Calculated properties

| crystal | system | theory | remark | net Cu gain per ALD cycle at a substrate temperature of 100 °C [atoms/nm²] |
|---|---|---|---|---|
| thermal ALD of Cu on Cu(111) from Cu(acac)2, then N2O | doses: 10 Pa for 2 s then 100 Pa for 10 s, with 5 s purges, acac: acetylacetonate | a mean-field microkinetic model on r²SCAN+rVV10//rev-vdW-DF2 (worse than guessing on published processes) | this model missed its lab check; the precursor already loosens a ligand as it lands; the model has no sink for the precursor's carbon, so any that stays limits growth; saturation is unsure, as dense layers rebuild the surface; no growth of Cu, with solid C favoured; that may be false, as this functional puts deposition too far uphill | 0.044 |